First-principles data

Ag self-diffusion along the Σ11 (113)[1-10] symmetric tilt grain boundary in fcc Ag by PBEsol (remark: the same calculation in r2SCAN missed its lab check) -> migration barrier of the Ag vacancy (along [1-10]) 0.23 eV, migration barrier of the Ag vacancy (along [33-2]) 0.66 eV, migration barrier of the Ag self-interstitial (along [1-10]) 0.38 eV